Calculations on a (010)-oriented Sr2Ga2Al surface in C2/m, monoclinic (6.9 Å thick) with DFT-PBEsol yield a surface energy σ of 0.84 J/m2.